DFT results

crystal & symmetry & functional & layer thickness between outermost atomic planes [Å] & stacking period per layer in the parent crystal [Å] & shortest interlayer contact distance d$_{min}$ [Å] \\
\hline
Pt2VSe3 & P21/m & r2SCAN+rVV10 & 4.41 & 6.85 & 3.28 \\
ClCr$_{2}$ISe$_{2}$ & Pmm2 & r2SCAN+rVV10 & 5.71 & 7.97 & 3.86 \\
AlGeNaSe$_{3}$ & P2$_{1}$/m & r2SCAN+rVV10 & 9.45 & 10.58 & 2.94 \\
Br$_{4}$NaNbO & C2 & r2SCAN+rVV10 & 3.91 & 6.36 & 3.79 \\